First-principles data

At the HSE06 level, In substituting for Sb (3-fold site) in KV3Sb5 (P6/mmm) (1 in 15) shows a near-Fermi-level density of states (DOS, window half-width ≈ 0.4 eV) of 0.438 states/eV per atom.

According to PBEsol, a neutral Hf vacancy in HfOsAs (P31m) (27-atom cell) has a near-Fermi-level density of states (DOS, window half-width ≈ 0.4 eV) of 0.384 states/eV per atom.

At the PET-OMat-S (machine-learned potential) level, RhAg6Au2 (Immm) shows a ΔEf of 0.03 eV atom⁻¹.

At the r²SCAN level, zinc on the palladium site (next to 2 Au and 10 Pd) in Pd7Au (Fm-3m, #225) (1 in every 28 substituted) shows an energy of substitution of -1.45 eV.

According to PBEsol+D3(BJ), the (100) surface of Rb2GeClBr3 (Immm) (12.9 Å film) (remark: doubtful: it includes the strain energy of another functional's geometry) has a surface energy of 0.32 J/m^2.

According to vdW-DF2, a neutral Ba vacancy in Ba2V5O9 (P4/mmm) (32-atom cell) has a near-Fermi-level density of states (DOS, window half-width ≈ 0.4 eV) of 0.402 states/eV per atom.

According to PET-OMat-S (machine-learned potential), gold on the platinum site (site 1 of 4) in Pt7In3 (P-1, #2) (1 in every 21 substituted) has an energy of substitution of 0.34 eV.

According to vdW-DF-cx, RhPt3 (R-3m, #166) (remark: doubtful: it includes the strain energy of another functional's geometry) has a ΔEf of 0.00 eV atom⁻¹.

At the PBEsol level, β′-TiCu4 shows a calculated energy band gap of 0.00 eV.

According to r²SCAN, a neutral zinc-site vacancy in BaZnGa (P63/mmc, #194) (24-atom simulation cell) has an average outward displacement of the defect's nearest neighbors of 0.325 Å and a displacement d_max of the most displaced host atom of 0.325 Å.

According to HISS, a (1 0 0) slab of Zr2PtGa2 (P4/mbm, #127) (16.2 Å thick film) has a work function φ of 3.55 eV.

According to r²SCAN, indium on the lead site (site 4 of 4) in Pb7STe6 (P-1, #2) (1 in every 14 substituted) has an energy of substitution of 0.61 eV.

According to PET-OMAD-S (machine-learned potential), lead on the aluminum site (next to 8 Al and 6 Mo) in Mo4Al3 (I4/mmm, #139) (1 in every 15 substituted) has an energy of substitution of 2.07 eV.

At the r²SCAN level, Sr2Cu4InGe3 (P-4m2) shows a lattice parameter along the a axis of 4.297 Å and a c-axis lattice parameter of 10.41 Å.

According to r²SCAN, cadmium on the titanium site (7-fold site) in Ti5Se4 (I4/m, #87) (1 in every 15 substituted) has a lattice parameter along the a axis of 9.704 Å, a c-axis lattice parameter of 3.571 Å, an average nearest-neighbor distance at the 7-coordinate dopant site of 2.788 Å and a relative variation of the volume per atom of 2.657 %.

According to HSE06, a (1 1 0) slab of RhNi4 (I4/m, #87) (4.0 Å thick film) (remark: doubtful: the cells may be in different spin or electronic states, so their differences needn't come from the stated change) has a net spin moment of 1.00 μB/atom.

According to HSE06, LaZn5Ga7 (C2, #5) (remark: doubtful) has a near-Fermi-level density of states (DOS, window half-width ≈ 0.4 eV) of 0.306 states/eV per atom.

According to HSE06+D3, BiSb3SeTe5 (Pm) has a cell volume per atom of 31.9 Å³ per atom.

At the LDA level, TaMnNi5Rh (Pmmm, #47) shows a near-Fermi-level density of states (DOS, window half-width ≈ 0.4 eV) of 0.876 states/eV per atom, a DOS spin polarization near EF of 22.46 % and a maximum site-projected spin moment of 3.225 μB.

According to r²SCAN, Li substituting for Ag in CaAu10Ag2 (P-1) (1 in 4) (remark: doubtful) has a near-Fermi-level density of states (DOS, window half-width ≈ 0.4 eV) of 0.244 states/eV per atom.

At the HSE06 level, a neutral copper-site vacancy (site 2 of 3) in Sr2Cu4AlGe3 (P-4m2, #115) (30-atom supercell, referenced to the pure elements) (remark: doubtful: it includes the strain energy of another functional's geometry) shows an energy of formation of 1.24 eV.

At the TM level, boron on the phosphorus site in SrScP (P4/nmm, #129) (1 in every 8 substituted) (remark: doubtful: it includes the strain energy of another functional's geometry) shows an energy of substitution of 3.15 eV.

According to PBEsol, Sc2SnN (R-3m, #166) has a bulk modulus K of 116 GPa.

According to optB88-vdW, PtPd2Au (R-3m) has a near-Fermi-level density of states (DOS, window half-width ≈ 0.2 eV) of 1.499 states/eV per atom and a mean Fermi speed of 3.034 10⁵ m/s.